DFT results

| compound | symmetry | case | functional | result |
|---|---|---|---|---|
| Zr8CN2(010) surface | C2/m | 11.5 Å thin film | MS-B86bl | WF 2.86 eV |
| Sb3Se2 | R-3m | - | r2SCAN+D3(BJ) | DOS within ~0.4 eV of E_F 0.490 states/eV per atom |